Simulation summary

Substitutional C on the Si site in Zr$_{2}$Si [I4/mcm] was studied in RPBE + defect scattering theory (remark: not checked against measurements), where its residual resistivity in the dilute limit (averaged over directions) equals 7.57 μΩ cm per at.%.